DFT results

Q: What does r²SCAN give for orthorhombic Dy<sub>2</sub>Rh<sub>3</sub>Si<sub>5</sub> (space group Ibam, #72)?
A: The σ<sub>abs</sub>/V for a small spherical nanoparticle in water at λ = 400–700 nm is 15 μm²/μm³ and the σ<sub>abs</sub>/V for a small spherical nanoparticle in water at λ = 700–1350 nm is 7.1 μm²/μm³.

Task: estimate the r²SCAN result for orthorhombic CaPdSn<sub>2</sub> (space group Cmcm, #63).
Answer: ε<sub>2</sub> at 3 eV excluding the intraband (Drude) term 14 and ε<sub>2</sub> at 5 eV excluding the intraband (Drude) term 6.4

Task: estimate the r²SCAN result for monoclinic PtZn<sub>2</sub>Ga (space group C2/m, #12).
Answer: volume per atom 15.5 Å³ per atom

Task: estimate the r2SCAN+U result for Sr3YFeO6 (space group R-3c).
Answer: computed direct gap E<sub>g</sub>^dir 2.42 eV

Q: What does r2SCAN+rVV10 give for triclinic K<sub>2</sub>HgIn<sub>2</sub>I<sub>6</sub> (space group P-1, #2)?
A: The In quadrupolar coupling magnitude is 299 MHz and the highest pure quadrupole resonance frequency of indium is 49.6 MHz.

Task: estimate the r²SCAN result for monoclinic Pt<sub>2</sub>Ag<sub>3</sub>Zn<sub>4</sub> (space group C2/m, #12).
Answer: unscreened Drude plasma frequency ħω_p 6.88 eV, smallest principal value of unscreened ħω_p 5.76 eV, negative of the ratio of the real to the imaginary part of the permittivity at 633 nm 1.8, solar absorptance α<sub>s</sub> (opaque) 24 %, daylight transmittance of a 10 nm film 42 % and spectral width of the hyperbolic regime 0.00 eV

Q: What does r2SCAN+U give for monoclinic MgCo<sub>2</sub>(PO<sub>4</sub>)<sub>2</sub> (space group C2/c, #15)?
A: The energy above the ground-state hull is 50 meV atom⁻¹ and the density is 3.77 g cm⁻³.

Task: estimate the r2SCAN+U result for orthorhombic rubidium ferrite.
Answer: separation of the two highest valence bands in the VBM spin channel 0.00 eV

Task: estimate the r2SCAN+U shifted to the HSE06 gap result for triclinic Li<sub>3</sub>TiV<sub>2</sub>O<sub>6</sub> (space group P-1, #2).
Answer: n(589 nm) at 51° from the b axis 2.33, refractive index at 35° from [001] at a wavelength of 589 nm 2.07 and refractive index for 589 nm light polarised at an angle of 18° to the a-axis 2.65

Task: estimate the r2SCAN+rVV10 result for tetragonal Cu<sub>2</sub>GaAlTe<sub>4</sub> (space group I-4, #82).
Answer: incompressibility 58 GPa

Q: What does r²SCAN give for trigonal SrInAlGe<sub>2</sub> (space group P3m1, #156)?
A: The volume per atom is 25.0 Å³ per atom.

Task: estimate the r²SCAN result for tetragonal Sc<sub>3</sub>Ga<sub>2</sub>Ge<sub>3</sub> (space group I4cm, #108).
Answer: number of electrons in occupied 4s states per Ge atom 1.4, occupied Ge 4s band centre relative to E<sub>F</sub> -8.60 eV, number of electrons in occupied 4p states per Ge atom 2.9 and occupied Ge 4p band centre relative to E<sub>F</sub> -2.97 eV

Q: What does r2SCAN+rVV10 give for trigonal BiRh<sub>2</sub>Te<sub>3</sub> (space group P-3m1, #164)?
A: The intraband plasma frequency is 1.61 eV, the v<sub>F</sub>,rms is 3.54 ×10⁵ m/s, the ρλ is 73.7 ×10⁻¹⁶ Ω m², the ħω_p,min is 1.59 eV, the highest plasma frequency ω<sub>p</sub> in any direction is 1.61 eV and the electrical resistivity times electron mean free path (ρ·λ) for transport along the best axis is 72.5 ×10⁻¹⁶ Ω m².

Q: What does r2SCAN+rVV10 give for triclinic C<sub>3</sub>H<sub>5</sub>N<sub>9</sub> (space group P-1, #2)?
A: The electron effective mass is 3.00 m₀.

Q: What does r2SCAN+rVV10 give for orthorhombic Ba<sub>2</sub>CeMnS<sub>5</sub> (space group Cmc2<sub>1</sub>, #36)?
A: The volume per atom is 26.3 Å³ per atom.

Q: What does r²SCAN give for LaPtAl6 (space group P4/mmm)?
A: The ε<sub>2</sub> at 3 eV excluding the intraband (Drude) term is 18 and the ε<sub>2</sub> at 5 eV excluding the intraband (Drude) term is 7.3.

Task: estimate the r²SCAN result for LaBiO3 (space group R-3).
Answer: m<sub>e</sub>* in the ab plane 1.2 m₀ and electron m* (∥ c) 0.42 m₀

Q: What does r²SCAN give for orthorhombic CuCo<sub>3</sub>Sn<sub>2</sub>S<sub>8</sub> (space group Imm2, #44)?
A: The number of electrons in occupied 3d states per Cu atom is 9.7, the occupied Cu 3d band centre relative to E<sub>F</sub> is -2.27 eV, the number of electrons in occupied 3d states per Co atom is 7.6, the occupied Co 3d band centre relative to E<sub>F</sub> is -2.11 eV, the number of electrons in occupied 5s states per Sn atom is 1.2 and the occupied Sn 5s band centre relative to E<sub>F</sub> is -8.68 eV.

Q: What does HSE06 give for monoclinic AgHgCl<sub>4</sub> (space group P2<sub>1</sub>/c, #14)?
A: The computed band gap E<sub>g</sub> is 1.30 eV.

Task: estimate the r²SCAN result for orthorhombic Ca<sub>3</sub>Pd<sub>5</sub>Zn<sub>6</sub> (space group Pmmn, #59).
Answer: maximum ρλ over the transport axes 24.3 ×10⁻¹⁶ Ω m²

Q: What does r²SCAN give for Sr2Co2As2N (space group C2/m)?
A: The elastic modulus c<sub>11</sub> is 143 GPa, the elastic modulus c<sub>12</sub> is 21.7 GPa, the elastic modulus c<sub>13</sub> is 34.8 GPa, the elastic modulus c<sub>22</sub> is 128 GPa, the elastic modulus c<sub>23</sub> is 49.9 GPa and the elastic modulus c<sub>33</sub> is 93.3 GPa.

Task: estimate the r²SCAN result for hexagonal Y<sub>2</sub>Co<sub>2</sub>Te (space group P6<sub>3</sub>/mmc, #194).
Answer: magnitude of the spin contribution to the cobalt magnetic moment in the presence of SOC 1.66 μB

Q: What does r2SCAN+rVV10 give for tetragonal BaAl<sub>2</sub>Se<sub>4</sub> (space group I4/m, #87)?
A: The number of electrons in occupied 5p states per Ba atom is 6.0, the barium 5p band centre (filled states only, valence band top at zero) is -12.67 eV, the number of electrons in occupied 3p states per Al atom is 1.7, the number of electrons in occupied 4p states per Se atom is 4.8 and the selenium 4p band centre (filled states only, valence band top at zero) is -1.67 eV.

Q: What does r2SCAN+rVV10 give for orthorhombic Cs<sub>2</sub>PtICl<sub>3</sub> (space group Amm2, #38)?
A: The volume per atom is 37.7 Å³ per atom.